the gas-phase reaction Ni(iPr-dad)2 → Ni(iPr-dad) + iPr-dad (iPr-dad: 1,4-diisopropyl-1,4-diazabutadiene) was studied in a collision-limit estimate on r2SCAN-D4//PBE0-D3(BJ) with Lindemann falloff (remark: not checked against measurements; a ground state's spin is unsure; the products need a change of spin), where its upper bound on the rate constant as log10(k/s⁻¹), 300 °C, 100 Pa N2 equals -4.4.

the gas-phase dissociative ionization e⁻ + Zn(nBu) → Zn + nBu⁺ (rearranged) + 2 e⁻ was studied in CCSD(T)//ωB97X-D3(BJ) (remark: not checked against measurements), where its reaction threshold energy from thermochemistry at 0 K equals 7.71 eV.

the gas-phase reaction TeHF → Te + HF was studied in transition-state theory on CCSD(T)//PBE0-D3(BJ) (remark: not checked against measurements; the products need a change of spin), where its common logarithm of the unimolecular rate coefficient in the high-pressure limit (s⁻¹), 200 °C equals -7.3, its common logarithm of the unimolecular rate coefficient in the high-pressure limit (s⁻¹), 300 °C equals -3.7 and its common logarithm of the unimolecular rate coefficient in the high-pressure limit (s⁻¹), 400 °C equals -1.2.

Within r2SCAN+rVV10, pyridine adsorbed on fluorinated β-Ga2O3(010), with 2.9 terminal F and 8.7 bridging F per nm² (coverage 0.73 per nm², intact) (remark: the surface is metastable, as it has a lower form) is found to have a total Bader charge summed over the adsorbate atoms, net of nuclear charge of 0.24 e and an adsorption-induced vacuum level shift of -1.32 eV.

the exchange reaction MoO2Br2(g) + BCl3(g) → MoO2BrCl(g) + BBrCl2(g) was studied in PBE0-D3(BJ)//ωB97X-D3(BJ) (remark: not checked against measurements), where its enthalpy change at 298 K from the separated reactants to the singlet activated complex of step 2 of 2 equals 44.9 kJ mol⁻¹.

Within rev-vdW-DF2, adsorbed cyclo-C(CHCH)CHCHCHCHCH on the (0001) surface of ruthenium is found to have a q_Bader(ads) of -0.76 e, a Δφ on adsorption at 1.02 nm² per adsorbate of -1.10 eV and a wavenumber of the stiffest harmonic adsorbate mode of 3070 1/cm.

Within r2SCAN, As on Si's site at the double Shockley stacking fault (6,2) on (0001) in SiC (space group P63mc) (4H polytype, Zhdanov numbers counted towards the Si face, charge +1) is found to have a QTAIM charge of As in the site adjacent to the fault plane of 1.38 e, a d_NN(As), site closest to fault plane of 1.927 angstrom, a Bader charge of As far from the fault of 1.41 e and a nearest-neighbor distance of As far from the fault of 1.923 angstrom.

Within PBEsol, (0001) cleavage with Te replacing Co atoms at the fracture plane in Co (space group P63/mmc, no. 194) (4.78 Te per nm² or 1 per 4 primitive cells of the plane, neutral cell, cut between atomic planes 1.98 Å apart, with Te on the relaxed surface after cleaving) is found to have a Bader charge on Te of -0.14 e, a minimum Te-Co distance of 2.664 angstrom, a signed perpendicular distance Δz of Te above the outermost atom of the host of 1.03 angstrom and an atomic magnetic moment of tellurium of 0.04 μB.

Within r2SCAN+rVV10, single Ca atom on freestanding monolayer 1H-MoS2 with one Mo and its six coordinating S atoms removed (remark: not checked against measurements; the empty opening is metastable; leaving the opening costs more) is found to have a ΔE‡ for passage through the sheet, relative to the landing site of 0.81 eV.

Within HSE06 on r2SCAN geometries, an In atom (bonded to 6 O; 3.99 Å from the defect) at an O vacancy (charge 0; the missing O was bonded to 1 Ga and 2 Zn; nearest metals Ga at 1.6 Å, Zn at 1.7 Å, Zn at 2.1 Å, Zn at 2.9 Å and Ga at 3.0 Å) in low-density amorphous InGaZnO4 (5.24 g/cm³) (remark: such values missed their lab check, which had only other elements; a learned potential made the glass; includes a lasting rearrangement of the glass) is found to have a ¹¹⁵In NMR quadrupolar coupling parameter C_Q of 330 MHz.

Within rev-vdW-DF2, CH3C(C)CH adsorbed on Ir(111) is found to have a minimum adsorbate–surface C–Ir distance of 1.98 angstrom, a maximum C-C bond length within the adsorbate of 1.50 angstrom and a C–H bond length in the adsorbate of 1.10 angstrom.

the gas-phase ligand exchange Mo(CH2CHCH2)Cp(CO)2 + AlH3 → MoHCp(CO)2 + AlH2(CH2CHCH2) was studied in PBE0-D3(BJ)//ωB97X-D3(BJ) (remark: not checked against measurements), where its heat of reaction ΔH at 298 K equals 122.7 kJ mol⁻¹.

an isolated Pd atom on suspended defect-free single-layer h-BN, strained 2% biaxially in tension (where it lands) was studied in r2SCAN+rVV10 (remark: this method missed its lab check), where its out-of-plane distance from the center plane of the sheet equals 2.06 angstrom.

HF adsorbed on bare β-Si3N4(0001) (coverage 0.67 per nm², reacted: split into F (on Si) and H (on N), 1 F-H bond opened) was studied in HSE06-D3//r2SCAN+rVV10 (remark: not checked against measurements; the surface is metastable, as it has a lower form), where its reactive adsorption energy from the gas (negative if exothermic) equals -4.15 eV.

Within RPBE//rev-vdW-DF2, the Al(C2H5)3* + RhCl(CO)2* → Al(C2H5)3Cl* + Rh(CO)2* step on the (110) surface of RhAl with mixed Al/Rh termination (remark: a lower path, on which other bonds change too, may exist) is found to have an E_a relative to separately adsorbed reactants of 0.38 eV.

Within r2SCAN + T-matrix and Boltzmann transport, a Sb dopant on a Ge site (Sb_Ge) in zinc-blende Ge0.5Si0.5 (ordered model, charge +1, no free-carrier scattering, 1e20 defects/cm³) (remark: this method missed its lab check on dopants that give free carriers; the real, disordered material conducts heat much less well) is found to have a κ_L (300 K, defect mass perturbation only) of 79.1 W m⁻¹ K⁻¹ and a phonon thermal conductivity at room temperature with defect-induced force-constant changes but no mass difference of 118 W m⁻¹ K⁻¹.

the gas-phase reaction MoO2Cl2(NH3) → MoO2Cl2 + NH3 was studied in r2SCAN-D4//PBE0-D3(BJ) (remark: this method missed its lab check), where its ΔH_diss(298 K) of the bond equals 66.1 kJ mol⁻¹.

Within LAK on r2SCAN geometries, an O atom (neighbours Zn at 1.89 Å (which has 3 O), In at 2.09 Å (4 O), In at 2.13 Å (6 O); 3.0 Å from the defect) at an O vacancy holding one H (charge -1; as H on metal; the missing O was bonded to 1 In and 3 Zn; nearest metals Zn at 2.0 Å, Zn at 2.1 Å, Zn at 2.4 Å, In at 2.5 Å and Zn at 3.1 Å) in amorphous In-Zn-O with In:Zn = 1:3 (remark: such values missed their lab check; a learned potential made the glass; it may ionize in a larger cell; metals trap two of the electrons, and in HSE06 such forms are almost never as stable as charge +1; includes a lasting rearrangement of the glass) is found to have a ¹⁷O quadrupole coupling constant (C_Q) of 4.53 MHz and an electric-field-gradient (EFG) asymmetry η of 0.75.

A N–N defect pair (N_Si–N_i) in Si (charge 0, C2 symmetry, local vibrational mode: the 2nd highest of 4, shared by the defect's N and N) was studied in r2SCAN, where its mode frequency (harmonic) equals 781 1/cm, its harmonic vibrational frequency (64-site supercell, single k-point) equals 774 1/cm, its harmonic frequency with ¹⁵N substituted for ¹⁴N at both N atoms of the defect equals 761 1/cm and its harmonic frequency with one ²⁸Si atom 1.77 Å from the defect's N replaced by ³⁰Si equals 778 1/cm.

the aqueous oxidation of the Ge-H bond of GeH(GeH3)2-H (a cluster model of germanium) by H2SO5 (3 further explicit waters, etchant at 1 mol/L, its parts already together, one-step oxidation) was studied in ωB97M-V/C-PCM//B3LYP-D4 (remark: this method missed its lab check; probably too high, as this functional overestimates saddles with a long O-O bond), where its Gibbs free energy of the transition state (Ge–O and H–O formation, Ge–H and O–O cleavage) relative to the separated reactants at 25 °C equals 150.0 kJ mol⁻¹.

Within r2SCAN, ZrO2 (polar orthorhombic, Pca2_1) co-doped with La on 6.25% and Ce on 3.12% of cation sites, with charge-compensating vacancies on 1.56% of the O sublattice (stress-free, one quasi-random Zr29La2CeO63 cell, single domain, axis 1 the long one and 3 along the polarization as counted from fluorite) (remark: not checked against measurements) is found to have a stiffness coefficient C11 of 314 GPa, a stiffness coefficient C22 of 353 GPa, a stiffness coefficient C33 of 359 GPa, a stiffness coefficient C23 of 123 GPa, a stiffness coefficient C13 of 102 GPa and a stiffness coefficient C12 of 123 GPa.

dissociative electron attachment to gas-phase CoS producing Co⁻ and S was studied in CCSD(T)//ωB97X-D3(BJ) (remark: not checked against measurements), where its reaction threshold energy from thermochemistry at 0 K equals 2.76 eV.

Within HISS, interstitial F in amorphous Ga-Zn oxide (Ga:Zn = 1:5) (at a site where it rests at charge -1 as a fluoride ion, with F bonded to Ga at 1.99 Å, Zn at 2.05 Å, Zn at 2.27 Å, Fermi level at the conduction band minimum, against ½F2) (remark: a learned potential made the glass; not checked against measurements; one site in one model) is found to have an energy required to form the defect in charge state -1 of -4.10 eV.

Within HSE06 on r2SCAN geometries (VASP), indium at a substitutional germanium site at the extrinsic stacking fault on the (111) plane in Ge (space group Fd-3m, no. 227) (charge -1) (remark: not checked against measurements) is found to have an E_seg at the site nearest the fault plane, negative for binding of 0.006 eV and a ΔE_seg (most favorable site near the fault, negative = segregation favored) of -0.025 eV.

A F–P defect pair (F_O–P_Si) in alpha-quartz SiO2 (charge -1, spin 1/2, about C1 symmetry, nucleus: F with 1 Si at 1.69 Å, part of the defect, 2.64 Å from the atom with the most spin) was studied in PBEsol on HSE06 geometries (remark: this charge is never the stable one), where its Voronoi atomic spin population ρ equals 0.044 electrons.

The reaction Hf-O + CH3OH → Hf-OCH3 + H-O of one molecule with one Hf-O bond in non-crystalline HfO2 (at one 2.12 Å bond picked as typical, with the attacked Hf bonded to 6 O, and the leaving O to 4 Hf at angles of 89°, 102° and 137° to the bond) was studied in PBE0-D3(BJ) on r2SCAN+rVV10 geometries (remark: a learned potential made the glass), where its calculated electronic gap of the cell at k = 0 before the gas molecule enters equals 6.33 eV.

Within LDA, wurtzite AlN with B on 16.7% of the cation sites ((0001) film at 0% biaxial strain, one quasi-random Al40B8N48 cell, uniform polarization reversal through the layered hexagonal structure) is found to have a half the switched polarization along c of 144.5 μC/cm2.

the unimolecular decomposition of AsOF(g) to AsF(g) and O(g) was studied in PBE0-D3(BJ)//ωB97X-D3(BJ) (remark: not checked against measurements), where its bond dissociation energy (BDE) at 0 K equals 5.30 eV.

Within PBE0-D3(BJ)//ωB97X-D3(BJ), the gas-phase reaction Ru(dmbd)(CO)2 + Si(OH)(NH2)3 → RuH(OSi(NH2)3)(dmbd)(CO)2 (second reactant: a molecular model of a silanol on nitride; surface modeled: silicon nitride; dmbd: 2,3-dimethylbutadiene) (remark: not checked against measurements; part of the path wasn't followed, so the barrier may be higher) is found to have a ΔH‡(298 K) relative to separated reactants on the singlet surface of 82.7 kJ mol⁻¹.

Within HSE06, near-interface O vacancy in Al2O3/Si(001) (4.3 Å into the amorphous Al2O3 from interface 1, the upper (001) face of Si against Al2O3, at a site bonded to 3 Al) (remark: one site in one model; one charge is only metastable; includes a wider rearrangement of the stack; not converged with the cell's size; a lower structure may be missing; this method missed its lab check; includes rebonding) is found to have a mass-weighted structural difference between the equilibrium geometries in charge states +2 and 0 of 18.0 amu^½ Å.

Within r2SCAN, an O atom (bonded to 1 In, 1 Ga and 1 Zn; 3.12 Å from the defect) at interstitial H (charge -1; as H on metal; nearest metals Zn at 1.7 Å, In at 2.0 Å, In at 2.6 Å, Zn at 3.0 Å and Ga at 3.1 Å) in a-In–Ga–Zn–O with cation ratio In:Ga:Zn = 1:2:1 (remark: such values missed their lab check; a learned potential made the glass; usually not the lowest form at this charge) is found to have a ¹⁷O quadrupole coupling constant (C_Q) of 3.79 MHz and an electric-field-gradient (EFG) asymmetry η of 0.57.

interstitial H in amorphous In-Ga-Zn oxide (In:Ga:Zn = 2:1:1) (171-atom sample no. 3, Fermi level at the conduction band minimum, against ½H2) was studied in r2SCAN (remark: a learned potential made the glass; not checked against measurements), where its E_f at the most stable site (q = +1) equals -1.49 eV and its formation energy of the charge -1 defect at its most stable site, with only hydrides counted in the -1 state equals 1.02 eV.